Computed values

Cs2GeH3 (space group P3m1); r2SCAN; optical transmission window width above the lowest-energy plasmon 1.94 eV; width of the hyperbolic energy window 0.48 eV; C*ab 1; perceptual lightness L* 17; a* 1; b* 1
Sr2IrO4 (space group I41/acd); r2SCAN; optical transmission window width above the lowest-energy plasmon 0.69 eV; width of the hyperbolic energy window 0.85 eV; C*ab 4; perceptual lightness L* 55; a* -3; b* -3